Computed values

| Compound | Symmetry | Functional | Remark | Result |
|---|---|---|---|---|
| K4Na2Li2Te3Se | Fmm2 | PET-OMat-S (machine-learned potential) | - | formation energy -1.1 eV per atom |
| In2Ga2AlSb5 | R3m | PET-OMAD-S (machine-learned potential) | without LO-TO splitting | highest zone-center phonon frequency 309 cm⁻¹ |
| Rh5CuAl4 | P4/mmm | LDA | - | density of states within about 0.2 eV of the Fermi level 0.304 states/eV per atom |
| Ba₂AuAs | Fm-3m | PBEsol | - | theoretical smallest direct gap 0.729 eV |